{"formula": "AuInHfF6", "sg": "Cmme", "xc": "r2SCAN", "volume [Å³/atom]": 16.7}